First-principles data

Pb in the Ir matrix at 770 °C | PBEsol barriers and modes in the five-frequency model | log₁₀ solute diffusivity (cm²/s) -21.69
TiCuSn (P63mc) | r²SCAN | ρ_calc 7.59 g/cm³ | energy above the lowest-energy combination of other phases 9 meV per atom | cohesive energy per atom 4.18 eV/atom | DOS at the Fermi level 0.45 per eV per atom
Ca2ZnSi2O7 (P-421m) | r2SCAN+rVV10 | formation enthalpy -3.04 eV/atom
Al2Si2O5(OH)4 (P1, no. 1) | DD-r2SCANH | offset of the lowest direct gap above the band gap computed with DD-r²SCANH 0.09 eV
AcAl11SiO17N2 (Cmc21, no. 36) | r²SCAN | formation enthalpy -3.12 eV/atom
YThBi4 (P4mm, no. 99) | r2SCAN+rVV10 | formation enthalpy -0.65 eV/atom
perovskite CaZrS3 (Pnma) | r²SCAN | net spin moment 0.00 Bohr magnetons per atom
AlRhF6 (R-3) | DD-r2SCANH with spin-orbit coupling | computed band gap 7.21 eV